First-principles data

Calculations on tetrakis(dimethylamido)hafnium adsorbed on a full inhibitor layer of butanethiol (bound by BuSH → C4H9S* + H*; 0.8 per nm²) on bare a-HfO2 (1.19 nm² supercell, gas pressure 10 Pa) with transition-state theory on optB88-vdW//r2SCAN+rVV10 (remark: not checked against measurements; one patch of a glass that a learned potential made; with estimated vibrations) yield a log10 of the equilibrium fractional coverage by the intact molecule, ignoring reactions (250 °C) of 0.0.
With transition-state theory on rev-vdW-DF2//r2SCAN+rVV10, we obtain for the reaction [C8H17O3P]H* + Hf(NMe2)4 → [C8H17O3P]Hf(NMe2)3* + HNMe2 (Hf(NMe2)4 = tetrakis(dimethylamido)hafnium) at a full inhibitor layer of octylphosphonic acid (bound by OctPO3H2 + OH* → PC8H18O3* + H2O; 4.1 per nm²) on a-SiO2 with a surface OH coverage of 4.1 per nm² (1.45 nm² supercell, gas pressure 10 Pa) (remark: not checked against measurements; one patch of a glass that a learned potential made; the slab has a lower form; with estimated vibrations) a Arrhenius activation energy of the reaction from the adsorbed state (250 °C) of 2.18 eV, a log10 of the rate constant of the reaction from the adsorbed state in s⁻¹ (250 °C) of -11.1 and a log10 of the reaction probability per collision (250 °C) of -24.9.
Calculations on the reaction C8H20NSi* → CH2* + C7H18NSi* at a full inhibitor layer of (tert-butyl)(dimethylamino)dimethylsilane (bound by SiMe2(tBu)(NMe2) → SiC8H20N* + ½ H2; 1.9 per nm²) on clean Ru(0001) (slab cell with a surface area of 1.57 nm²) with optB88-vdW//r2SCAN+rVV10 (remark: r2SCAN+rVV10 missed its lab check on layers' densities and losses; other bonds change too; the products may lie far above their lowest places) yield a reaction energy (to the adsorbed products) of 0.34 eV.
Calculations on the reaction MoOF4 → MoF4* + O* at a full inhibitor layer of butanethiol (bound by BuSH → C4H9S* + ½ H2; 6.1 per nm²), less one molecule per cell, on clean W(110) (1.48 nm² supercell, gas pressure 10 Pa) with transition-state theory on rev-vdW-DF2//r2SCAN+rVV10 (remark: not checked against measurements; from a constrained structure, not a true saddle; the adsorbed precursor is ionized, so this holds only at about one per cell; the rate leaves out the wait in a deeper state, so may be far too fast; the reference layer relaxed to a lower form; the top may be a constrained point on the way into the layer; with estimated vibrations) yield a log10 of the net rate per site in s⁻¹, ignoring competing reactions (250 °C) of 4.2, a log10 of the net rate per site in s⁻¹, ignoring competing reactions (400 °C) of 4.2 and a log10 of the net rate per site in s⁻¹, ignoring competing reactions (550 °C) of 4.1.
Calculations on dicarbonyl(methylcyclopentadienyl)(nitrosyl)molybdenum adsorbed on a full inhibitor layer of aniline (bound by aniline → C6H6N* + ½ H2; 4.5 per nm²), less one molecule per cell, on clean (100)-oriented TiN surface (1.78 nm² supercell, gas pressure 10 Pa) with transition-state theory on rev-vdW-DF2//r2SCAN+rVV10 (remark: not checked against measurements; its electronic state is in doubt; with estimated vibrations) yield a log10 of the equilibrium fractional coverage by the intact molecule, ignoring reactions (250 °C) of -8.5.
With transition-state theory on r2SCAN+rVV10, we obtain for MoO2Cl2 adsorbed on a full inhibitor layer of (dimethylamino)trimethylsilane (bound by SiMe3(NMe2) → SiC5H14N* + ½ H2; 1.9 per nm²) on clean Ir(111) (1.59 nm² supercell, gas pressure 10 Pa) (remark: not checked against measurements; with estimated vibrations) a log10 of the equilibrium fractional coverage by the intact molecule, ignoring reactions (400 °C) of -6.8.
With transition-state theory on rev-vdW-DF2//r2SCAN+rVV10, we obtain for the reaction Hf(NMe2)4 → C8H23HfN4* + H* (by C-H scission; Hf(NMe2)4 = tetrakis(dimethylamido)hafnium) at a full inhibitor layer of butanethiol (bound by BuSH → C4H9S* + H*; 5.1 per nm²), less one molecule per cell, on clean (001) surface of C54-TiSi2 (1.57 nm² supercell, gas pressure 10 Pa) (remark: not checked against measurements; an unconfirmed saddle; the slab has a lower form; with estimated vibrations) a log10 of the rate constant of the reaction from the adsorbed state in s⁻¹ (250 °C) of -12.6.
Calculations on H2 adsorbed on wurtzite CoO(0001) with 5.7 bridging OH per nm² (a model of cobalt's native oxide), carrying the product of Ru(tmm)(CO)3 → C7H5O3Ru* + H* (by C-H scission, and then H2O leaves to the gas, taking the surface's OH with it) (1.40 nm² supercell, gas pressure 10 Pa) with transition-state theory on rev-vdW-DF2//r2SCAN+rVV10 (remark: not checked against measurements; the precursor's own reaction is doubtful; this method nearly closes the oxide's gap) yield a log10 of the equilibrium fractional coverage by the intact molecule, ignoring reactions (250 °C) of -9.0.
With r2SCAN+rVV10, we obtain for the reaction CoCp2 → Co(C5H5)* + C5H5* (CoCp2 = bis(cyclopentadienyl)cobalt) at a full inhibitor layer of acetic acid (bound by AcOH → C2H3O2* + ½ H2; 6.8 per nm²), less one molecule per cell, on bare Co(0001) (1.47 nm² cell) (remark: not checked against measurements; a structure isn't fully relaxed; from a constrained structure, not a true saddle; its electronic state is in doubt; the inhibitors move aside, over an unknown barrier) an activation barrier (from the adsorbed state) of 3.99 eV.
Calculations on MoF6 adsorbed on clean (110)-oriented NiAl surface (slab cell with a surface area of 0.92 nm²) with optB88-vdW//r2SCAN+rVV10 (remark: not checked against measurements; the adsorbed molecule has a nearly broken bond) yield a molecular adsorption energy (negative if bound) of -2.85 eV.
Calculations on the reaction Ru(dmbd)(CO)3 → Ru(dmbd)(CO)2* + CO (Ru(dmbd)(CO)3 = tricarbonyl(2,3-dimethylbutadiene)ruthenium) on hydroxylated wurtzite ZnO(0001), with 5.6 bridging OH per nm² (1.08 nm² cell) with r2SCAN+rVV10 (remark: this method missed its lab check on barriers; a lower, reacted state exists; the polar slab has an unscreened field) yield an activation barrier (from the adsorbed state) of 1.33 eV.
Calculations on the reaction HfCl4 → HfCl3* + Cl* at a full inhibitor layer of butanethiol (bound by BuSH → C4H9S* + ½ H2; 5.6 per nm²), less one molecule per cell, on clean Cu(110) (1.08 nm² supercell, gas pressure 10 Pa) with transition-state theory on optB88-vdW//r2SCAN+rVV10 (remark: not checked against measurements; from a constrained structure, not a true saddle; the inhibitors move aside, over an unknown barrier; the top may be a constrained point on the way into the layer; with estimated vibrations) yield a log10 of the rate constant of the reaction from the adsorbed state in s⁻¹ (250 °C) of -1.0.
With r2SCAN+rVV10, we obtain for the reaction C11H19O2* + H2 → Hthd + H* at a full inhibitor layer of 2,2,6,6-tetramethyl-3,5-heptanedione (enol) (bound by Hthd + OH* → C11H19O2* + H2O; 1.8 per nm²) on a-Al2O3 with a surface OH coverage of 7.2 per nm² (slab cell with a surface area of 1.11 nm²) (remark: crowded by its periodic images; one patch of a glass that a learned potential made; the slab has a lower form) a H-O distance at the transition state (a bond that the reaction forms) of 1.24 Å, a H-Al distance at the transition state (a bond that the reaction forms) of 1.71 Å, a H-H distance at the transition state (a bond that the reaction breaks) of 0.94 Å, a O-Al distance at the transition state (a bond that the reaction breaks, shorter of two) of 1.85 Å, a O-Al distance at the transition state (a bond that the reaction breaks, longer of two) of 3.42 Å and a lower bound on the transition state's imaginary frequency of 322 cm-1.
Calculations on the reaction Ru(acac)3 → Ru(acac)2* + acac* (Ru(acac)3 = tris(acetylacetonato)ruthenium) on hydroxylated m-ZrO2(-111) with 4.5 bridging OH/nm² (slab cell with a surface area of 1.33 nm²) with HSE06-D3(BJ)//r2SCAN+rVV10 (remark: r2SCAN+rVV10 missed its lab check on barriers) yield a transition-state energy (relative to the separated reactants) of -0.67 eV.
Calculations on the reaction O-H* + MoO2Cl2 → O-MoO2Cl* + HCl at a full inhibitor layer of trimethoxy(propyl)silane (bound by Si(nPr)(OMe)3 + H* → SiC5H13O2* + CH4O; 2.0 per nm²), less one molecule per cell, on OH-terminated a-WO3 (4.1 OH/nm²) as a model for tungsten native oxide (1.46 nm² supercell, gas pressure 10 Pa) with transition-state theory on HSE06-D3(BJ)//r2SCAN+rVV10 (remark: not checked against measurements; one patch of a glass that a learned potential made; the separated products may be too high; with estimated vibrations) yield a Arrhenius activation energy of desorption of the gaseous product (400 °C) of 0.36 eV and a log10 of the rate constant of desorption of the gaseous product in s⁻¹ (400 °C) of 13.1.
Calculations on bis(ethylcyclopentadienyl)ruthenium adsorbed on β-Si3N4(0001) with 6.0 Si-H and 6.0 NH per nm² (1.50 nm² cell, gas at 10 Pa) with transition-state theory on ωB97M-V//r2SCAN+rVV10 (remark: not checked against measurements) yield a log10 of the equilibrium fractional coverage by the intact molecule, ignoring reactions (250 °C) of -5.7.
Calculations on the reaction Si-H* + Ru(EtCp)2 → Si-Ru(EtCp)* + EtCpH (Ru(EtCp)2 = bis(ethylcyclopentadienyl)ruthenium) at a full inhibitor layer of butanethiol (bound by BuSH + NH2* → C4H9S* + NH3; 3.4 per nm²) on silicon (100)-(2×1) surface in which every dimer carries one NH2 group and one hydrogen atom (NH2 always on the same side of the row) (1.18 nm² supercell, gas pressure 10 Pa) with transition-state theory on r2SCAN+rVV10 (remark: not checked against measurements; with estimated vibrations) yield a Arrhenius activation energy of the reaction from the adsorbed state (250 °C) of 2.53 eV, a log10 of the prefactor of the reaction from the adsorbed state in s⁻¹ (250 °C) of 11.1, a log10 of the rate constant of the reaction from the adsorbed state in s⁻¹ (250 °C) of -13.3, a log10 of the reverse rate constant in s⁻¹ (250 °C) of 11.2 and a log10 of the reaction probability per collision (250 °C) of -26.0.